Formula & Space group & Case & Functional & Remark & Result \\
\hline
MgHg3S4 & C2/m & using the MgHg3Se4 cell parameters & hybrid DFT (HSE06) & - & calculated direct gap E_g,dir 1.829 eV \\
SrPtIn6 & P4/mmm & - & MACE-MPA-0 (machine-learned potential) & without LO-TO splitting & highest Γ-point phonon frequency 173 cm-1 \\
SnTe2 & Pa-3 & - & DFT (r2SCAN) & - & V/N 36.6 Å^3/atom \\
In5GaAs3Sb3 & Pmm2 & (100) plane strained biaxially by +1.5% & PET-OMat-S (machine-learned potential) & - & strain energy 3.682 meV per atom; average in-plane stress (tensile positive) 1.217 GPa \\